Calculated properties

According to LAK, β-WB (Cmcm) (remark: not checked against measurements) has a ballistic conductance per area (across the (111) plane) of 1.04 ×10¹⁵ S/m² and a ballistic conductance per area (mean over all planes) of 1.04 ×10¹⁵ S/m².
According to PBE0-D3(BJ)//ωB97X-D3(BJ), dissociative electron ionisation of an isolated SeBr4 molecule giving neutral SeBr3, Br⁺ and 2 outgoing electrons (remark: not checked against measurements) has a thermochemical threshold energy at 0 K of 13.01 eV.
At the optB88-vdW//rev-vdW-DF2 level, the splitting of surface-bound CH3OH into surface-bound CH2OH and one H adatom on Ru(10-15) with C6H5C2H5 preadsorbed at an areal density of 1.8 nm⁻² (1.69 nm² cell, PhEt: ethylbenzene) (remark: the same calculation in rev-vdW-DF2 missed its lab check on clean surfaces' barriers; any barrier to entering the layer is left out) shows an energy of the transition state relative to the gas-phase reactant of -0.11 eV.
At the B3LYP-D4/C-PCM with no outer waters level, TaO(C2H4NO2)(OH)3⁻ (aq) (distorted octahedral, singlet, ligand bound by 1 amine N and 1 carboxyl O; ligand, in any protonation state: glycinate) shows a bond length from Ta to the ligand's carboxyl O of 2.247 Å, a bond length from Ta to the ligand's amine N of 2.350 Å, a bond length from Ta to oxo of 1.781 Å, a shortest bond length from Ta to hydroxide of 1.977 Å and a longest bond length from Ta to hydroxide of 2.008 Å.